low-density a-InGaZnO4 (ρ = 4.75 g/cm³), O atom (neighbours In at 2.08 Å (which has 4 O), In at 2.10 Å (5 O), In at 2.23 Å (5 O), In at 2.56 Å (6 O)), defect-free, quenched sample 1 | r²SCAN (remark: not checked against measurements; a learned potential made the glass) | O 1s binding energy shift without final-state effects, relative to the O average in the defect-free film 0.19 eV